Calculated properties

When the (110) surface of Ba2SrMg [P4mm] (15.0 Å film) is calculated with DFT-HSE06, the density of states within about 0.2 eV of the Fermi level is 1.153 states/eV per atom.